Simulation summary

| Crystal | Symmetry | Method | Remark | Result | experiment |
|---|---|---|---|---|---|
| MnTe (manganese telluride) | #194 | WC | doubtful | density of states within about 0.2 eV of the Fermi level 0.384 states/eV per atom | - |
| alpha-tungsten | - | PBE | - | density of states within about 0.2 eV of the Fermi level 0.447 states/eV per atom; mean Fermi velocity 7.859 10⁵ m/s; shear modulus (Hill average) 148.9 GPa; Young's modulus (Hill average) 384.1 GPa; elastic constant C11 513.8 GPa; elastic constant C12 198.5 GPa | shear modulus 150 GPa (approximate), Young's modulus 406 GPa (bcc, 298 K), C11 523.27 GPa (bcc, single crystal, 300 K, adiabatic), C12 203 GPa (bcc, single crystal) |